Calculated properties

r2SCAN+rVV10//rev-vdW-DF2 predicts that CCO(ads) on Rh(111) (remark: the same calculation in rev-vdW-DF2 missed its lab check; the slab's lower magnetic state isn't used) has a formation energy (against CH4(g), H2O(g) and H2(g)) of 3.14 eV.
RPBE//rev-vdW-DF2 predicts that Ru(C2H4)Cl3(ads) on Ru(0001) (remark: the same calculation in rev-vdW-DF2 missed its lab check; some starts fell apart, so it may be short-lived) has a formation energy (against Ru(s), CH4(g), HCl(g) and H2(g)) of 0.59 eV.
rev-vdW-DF2 predicts that W(cyclo[CCHCHCHCHCH])(C6H6) adsorbed on Si-terminated tetragonal WSi2(112) (remark: this method missed its lab check) has a formation energy (against W(s), CH4(g) and H2(g)) of 12.43 eV.
optB88-vdW//rev-vdW-DF2 predicts that Ta(NH3)Br2(ads) on nitrogen-terminated ε-TaN(10-11) (remark: the same calculation in rev-vdW-DF2 missed its lab check; some starts fell apart, so it may be short-lived) has a formation energy (against Ta(s), HBr(g), NH3(g) and H2(g)) of -5.19 eV.
RPBE//rev-vdW-DF2 predicts that CH3CH(CH3)NCHCHNC(CH3)CH3 adsorbed on Al/Co-terminated CoAl(110) (remark: the same calculation in rev-vdW-DF2 missed its lab check) has a formation energy (against CH4(g), NH3(g) and H2(g)) of 9.31 eV.
optB88-vdW//rev-vdW-DF2 predicts that SiH3SiHSiH3 adsorbed on C54-TiSi2(111) with Si termination (remark: the same calculation in rev-vdW-DF2 missed its lab check) has a formation energy (against SiH4(g) and H2(g)) of -0.70 eV.
r2SCAN+rVV10//rev-vdW-DF2 predicts that C2/Al3Ta(110) (Al-terminated) (remark: the same calculation in rev-vdW-DF2 missed its lab check) has a formation energy (against CH4(g) and H2(g)) of 4.46 eV.
rev-vdW-DF2 predicts that CH3CH2CH2(ads) on W(110) (remark: this method missed its lab check) has a formation energy (against CH4(g) and H2(g)) of 0.87 eV.
HSE06 predicts that an O vacancy in amorphous In-Ga-Zn oxide (In:Ga:Zn = 1:1:2) (mean over 3 sites with 1 Ga + 2 Zn around the O site, Fermi level at the conduction band minimum, against ½O2) (remark: a learned potential made the glass; not checked against measurements; some of its traps are shallow in r2SCAN, and may ionise in a larger cell) has a formation energy (charge 0) of 3.63 eV.
rev-vdW-DF2 predicts that BBr adsorbed on Mo(110) (remark: this method missed its lab check) has a formation energy (against BH3(g), HBr(g) and H2(g)) of -2.45 eV.
HSE06 predicts that Cl on O's site in amorphous InGaZnO4 (mean over sites, Fermi level at the conduction band minimum, against ½Cl2 and ½O2) (remark: a learned potential made the glass; not checked against measurements) has a formation energy (charge +1) of 1.84 eV.
r2SCAN+rVV10//rev-vdW-DF2 predicts that MoI/Mo5Si3(110) (Si-terminated) (remark: the same calculation in rev-vdW-DF2 missed its lab check) has a formation energy (against Mo(s), HI(g) and H2(g)) of -1.13 eV.
DD-PBE0 predicts that (N2)_i in a-InZnO (In:Zn = 2:1) (mean for sites next to voids, Fermi energy at the conduction band edge, with respect to gaseous N2) (remark: a learned potential made the glass; not checked against measurements; without dispersion) has a formation energy (charge 0) of 1.51 eV.
rev-vdW-DF2 gives SiCl(CH3)2 adsorbed on Co(0001) (remark: this method missed its lab check; some starts fell apart, so it may be short-lived) a formation energy (against CH4(g), SiH4(g), HCl(g) and H2(g)) of -1.64 eV.
RPBE//rev-vdW-DF2 predicts that CHNH2(ads) on F-precovered Ir(111) with an F areal density of 9.7 × 10^14 cm⁻² (1.03 nm² surface supercell) (remark: the same calculation in rev-vdW-DF2 missed its lab check on clean surfaces) has a formation energy (against CH4(g), NH3(g) and H2(g)) of 0.27 eV and a change in adsorption energy from the clean surface (positive if weaker) of -0.88 eV.
r2SCAN+rVV10//rev-vdW-DF2 gives Al/Ir-terminated IrAl(110) with adsorbed CNH2 (remark: the same calculation in rev-vdW-DF2 missed its lab check) a formation energy (against CH4(g), NH3(g) and H2(g)) of 1.07 eV.